Within BLYP, trigonal TaNbN(11-20) in P3m1 (4.7 Å thick layer) (remark: doubtful: it includes the strain energy of another functional's geometry) is found to have a surface energy of 2.17 J/m². tetragonal LaSi2NbO8(100) in I-4m2 (6.9 Å thick layer) was studied in MACE-MPA-0 (machine-learned potential), where its surface energy equals 0.41 J/m². trigonal TiWCN(11-20) in P3m1 (7.2 Å thick layer) was studied in LDA, where its surface energy equals 3.55 J/m². The (11-20) surface of InGaSb2 in P3m1 (9.1 Å film) was studied in TPSS (remark: doubtful: it includes the strain energy of another functional's geometry), where its surface energy equals 0.30 J/m². The (111) surface of delta′-LiAl3 in Pm-3m (11.6 Å film) was studied in r2SCAN, where its surface energy equals 0.84 J/m². Within LDA, orthorhombic ordered Sn0.5Si0.5O2(110) in C2221 (10.2 Å thick layer) (remark: doubtful: it includes the strain energy of another functional's geometry) is found to have a surface energy of 0.43 J/m². orthorhombic ordered Zr0.5Ti0.5Si(010) in Pmc21 (10.4 Å thick layer) was studied in PET-OMat-S (machine-learned potential), where its surface energy equals 2.13 J/m². Within LDA, rhombohedral InAlNSb(11-20) in R3m (3.8 Å thick layer) is found to have a surface energy of 0.38 J/m².